First-principles data

single interstitial Ag atom in a-TiO2, charge state q = +1, electron chemical potential at midgap, average over the cells' most stable sites
functional: PBEsol on r2SCAN geometries
remark: not checked against measurements; a learned potential made the glass
formation energy in the Ag-rich limit (bulk Ag reference): 0.20 eV
solution energy relative to a free silver atom: -2.88 eV

single interstitial Mo atom in a-ZrO2, charge state q = +6, electron chemical potential at midgap, average over the cells' most stable sites
functional: PBEsol on r2SCAN geometries
remark: not checked against measurements; a learned potential made the glass
formation energy in the Mo-rich limit (bulk Mo reference): 0.40 eV
solution energy relative to a free molybdenum atom: -6.72 eV

hexagonal NbSi2 [P6222, No. 180], In dopant on a Nb site (In(Nb)), Δμ_i ≤ 0 and vacancy E_f ≥ 0 as the only bounds on the rich limits, no limits from other compounds
functional: PBEsol on r2SCAN geometries
remark: not checked against measurements
In impurity formation energy in the Nb-rich limit, referenced to bulk In: 4.57 eV
In impurity formation energy in the Si-rich limit, referenced to bulk In: 2.60 eV

single interstitial Mg atom in a-Na2Si2O5, charge state q = +2, electron chemical potential at midgap, average over the cells' most stable sites
functional: DD-PBE0 on r2SCAN geometries
remark: not checked against measurements; a learned potential made the glass
solution energy relative to a free magnesium atom: -5.62 eV